crystal, symmetry, case, functional, remark, mean lattice thermal conductivity at 300 K by the Boltzmann equation in a learned potential [W/(m K)], lattice thermal conductivity in its best direction at 300 K by the Boltzmann equation in a learned potential [W/(m K)], lattice thermal conductivity in its worst direction at 300 K by the Boltzmann equation in a learned potential [W/(m K)], ratio of the best direction's lattice thermal conductivity to the worst's at 300 K by the Boltzmann equation in a learned potential, mean lattice thermal conductivity with one isotope of each element at 300 K by the Boltzmann equation in a learned potential [W/(m K)], lattice thermal conductivity along a at 300 K by the Boltzmann equation in a learned potential [W/(m K)]
orthorhombic chromium orthovanadate, -, temperature: 300, "Boltzmann equation in PET-OMat, on a structure that the potential relaxed and DFT didn't", without scattering by spins, 22.38, 24.10, 20.38, 1.18, 22.50, 24.10
Cu3Mo2O8(OH)2, "P-1, #2", temperature: 300, "Boltzmann equation in PET-OMat, on a structure that the potential relaxed and DFT didn't", without scattering by spins, 1.47, 2.07, 0.98, 2.12, 1.48, 1.57